First-principles data

Crystal; Symmetry; Case; observed; Functional; Remark; Result
Al5InP6; P3m1; -; -; PET-OMat-S (machine-learned potential); -; "elastic constant C44 36.41 GPa; Poisson's ratio (Hill average) 0.265; Vickers hardness (empirical estimate) 6.462 GPa; longitudinal speed of sound in a polycrystal 6.944 km/s; transverse speed of sound in a polycrystal 3.928 km/s; elastic Debye temperature 466.1 K"
GdPb3; R-3m; -; -; PBEsol; -; net moment 1.70 μB/atom
Pb4Se2STe; Cmmm; -; -; B3LYP; -; volume 31.7 Å³/atom
CdMnSe2; Pmm2; -; -; r2SCAN+rVV10; not the ground state; energy of formation -0.80 eV/atom
elemental sulfur (S); Cmme; at a pressure of 2 GPa; -; r2SCAN+D3(BJ); -; lowest optical phonon at the zone centre (negative if imaginary) 87.42 cm⁻¹
Heusler Co2FeGe; Fm-3m; +2.4% [110] uniaxial strain; -; r2SCAN; -; "density 8.723 g/cm³; mean distance to the nearest neighbour 2.458 Å; shortest distance from Ge to its first shell of neighbours 2.458 Å; longest distance from Ge to its first shell of neighbours 2.500 Å; mean transverse strain -0.624 %"
SrAuPtSi2; I-4m2; -; -; r2SCAN; -; calculated band gap 0.00 eV
Al3P2Sb; I-4m2; +2% uniaxial strain along [001], other dimensions held; -; SCAN0; -; calculated band gap 2.34 eV
Mg2SiGeP3Bi; P1; -; -; r2SCAN; -; "hole mass (harmonic mean over directions) 0.282 m_e; highest zone-centre vibration of the computed cell 451.1 cm⁻¹; energy of mixing from Mg2Si2P3Bi and Mg2Ge2P3Bi in the C2 structure -0.949 meV/atom"
HfSi5C6; R3; -; -; LDA; -; volume 10.9 Å³/atom
BAl2P2Sb; P3m1; -; -; WC; -; calculated smallest direct gap 1.416 eV
HfAuGa; F-43m; -; -; PBEsol; -; mean electron mass 0.37 m_e
ScYO3; P21/m; -; ScYO3 (phase not stated): band gap = 5.8 eV (film, co-sputtered on Ge); PBEsol; -; calculated band gap 3.18 eV
cubic double perovskite strontium aluminum niobate; -; +2% equibiaxial strain in (111); -; r2SCAN; -; volume 12.2 Å³/atom
C7Si4Ti3; R3m; -1% equibiaxial strain in (10-10); -; r2SCAN; -; "energy relative to the unstrained cell 3.181 meV/atom; mean in-plane stress, positive in tension -4.497 GPa"
Pb5SSe2Te2; I4mm; -; -; CAM-B3LYP+SOC; -; calculated band gap 2.60 eV
CdMgP4Si2; I-4; +2.4% equibiaxial strain in (001); -; HSE06; -; lowest optical phonon at the zone centre (negative if imaginary) 93.59 cm⁻¹
Al3Cu2Ta; P4/mmm; fixed TaCu2Zn3 cell; -; vdW-DF2; -; density of states within about 0.2 eV of the Fermi level 0.435 states/eV per atom
Ga2AlPAs2; I-4m2; +1.6% biaxial strain in the (001) plane; -; r2SCAN; -; volume 22.3 Å³/atom
BaLa; P-6m2; fixed BaSr cell; -; PBEsol; -; "mean distance to the nearest neighbour 4.244 Å; mean distance from the La site to its 12 nearest neighbours 4.265 Å"
CsNbRb2Se4; I-42m; -; -; RS-DDH; -; calculated band gap 4.01 eV
B3CTi2Zr4; C2; fixed Hf2Zr4B3C cell; -; HSE06; -; calculated band gap 0.00 eV
In2AlGa3Sb6; P1; -; -; MACE-MPA-0 (machine-learned potential); -; bulk modulus 46 GPa
Al5AsSb4; Imm2; at a pressure of 2 GPa; -; r2SCAN; without LO-TO splitting; top optical phonon 355 cm-1